First-principles data

Q: What does r2SCAN give for TaNaLi2Se2S2 [Fmm2]?
A: The atomic volume is 25.0 Å^3/atom.

Task: estimate the r2SCAN result for AuCuCs2Cl2Br4 [I4/mmm] (uniaxial strain ε = -1% along [100]).
Answer: atomic volume 31.5 Å^3/atom

Task: estimate the LDA result for C4H6Cl10Ge4 [P-1] (uniaxial strain ε = -1% along [010]).
Answer: atomic volume 17.3 Å^3/atom

Task: estimate the PET-OMAD-S (machine-learned potential) result for Ir3CoGe2 [P-6m2] (under an applied pressure of 8 GPa).
Answer: atomic volume 13.1 Å^3/atom

Task: estimate the r2SCAN-L result for VNbLi2Se4 [P-6m2].
Answer: atomic volume 17.6 Å^3/atom

Task: estimate the PBEsol result for Cu2Fe3Ho [P6/mmm].
Answer: atomic volume 13.7 Å^3/atom

Q: What does rev-vdW-DF2 give for VNb3Se10 [Pm] ((001) in-plane biaxial strain of -1%)?
A: The atomic volume is 25.5 Å^3/atom.

Task: estimate the SevenNet-l3i5 (machine-learned potential) result for Co13Ir3 [P4/mmm].
Answer: atomic volume 11.6 Å^3/atom

Q: What does rev-vdW-DF2 give for Re4Se5Te3 [P3m1] (remark: doubtful: it relaxed to a cell whose proportions differ from the given one's by over 8%)?
A: The atomic volume is 21.7 Å^3/atom.

Q: What does HSE06 give for Sr5N2Se2 [C2/m]?
A: The atomic volume is 26.5 Å^3/atom.

Task: estimate the PBEsol result for TaHfC2 [R-3m] ((10-10) in-plane biaxial strain of -1%).
Answer: atomic volume 11.4 Å^3/atom

Q: What does r2SCAN+rVV10 give for Zn2Pt4Sc3 [C2/m]?
A: The atomic volume is 16.7 Å^3/atom.

Task: estimate the PBEsol result for TaNb3AsP3 [Cm] (at 10 GPa).
Answer: atomic volume 15.2 Å^3/atom

Task: estimate the PBEsol result for Mn8MoW3 [P3m1].
Answer: atomic volume 12.0 Å^3/atom

Task: estimate the PET-MAD-S 1.6 (machine-learned potential) result for Y6Ru4ZnCd [P4/mmm] (at 1 GPa).
Answer: atomic volume 20.8 Å^3/atom

Task: estimate the r2SCAN result for Co6Ir3MoNb2 [Pmmm] ((001) in-plane biaxial strain of -1.2%) (remark: doubtful).
Answer: atomic volume 12.7 Å^3/atom